Simulation summary

tetragonal W₂B(001)/hexagonal NiSb(101̄1) junction | r²SCAN+rVV10 | work of separation 3.97 J/m² | shortest distance across 2.37 Å | contact potential 0.609 eV
R-3m LiRhO2(10-14) on Fm-3m PbS(100) | r²SCAN+rVV10 | work of separation 1.13 J/m² | shortest distance across 2.40 Å | interface dipole 0.587 eV
bcc V(100)/cubic CaO(100) junction | r²SCAN+rVV10 (remark: this method failed a lab check: work of separation) | work of separation 1.57 J/m²
rock-salt LaBi(100)/cubic BaMoO₃(100) junction | r²SCAN+rVV10 | work of separation 1.29 J/m² | shortest distance across 2.51 Å | contact potential 0.479 eV